Compound, Case, Theory, Ionization potential [eV]
beta-trisilicon tetranitride, "(0001) facet, 7.3-Å-thick slab", HSE06, 6.63